DFT results

Compound & Space group & Functional & Resistivity–mean free path product along the worst axis [×10⁻¹⁶ Ω m²] \\
\hline
Au3 Ca2 Ge1 & Pmm2, orthorhombic & r²SCAN & 18.1 \\